Simulation summary

Within HSE06-D3(BJ)//r²SCAN+rVV10, the reaction O-Mn(iPr-amd)* + H2S → O-Mn(SH)* + HiPr-amd (co-reactant's ligand exchange; following O-H* + Mn(iPr-amd)2 → O-Mn(iPr-amd)* + HiPr-amd; the grafted Mn is bonded to one O and one OH of the surface; iPr-amd = N,N'-diisopropylacetamidinato) on hydroxylated α-cristobalite SiO<sub>2</sub>(101) with 4.9 single silanols per nm² (surface cell area 1.63 nm²) (remark: r2SCAN+rVV10 missed its lab check on barriers; a barrierless path may exist; a lower path may exist) is found to have an activation barrier relative to the adsorbed state of 0.22 eV, an apparent activation energy (TS relative to the separated reactants) of -0.25 eV, a backward barrier from the adsorbed products of 1.30 eV and an E<sub>a</sub>,overall incl. desorption (largest energy increase from any state to a later one) of 1.91 eV.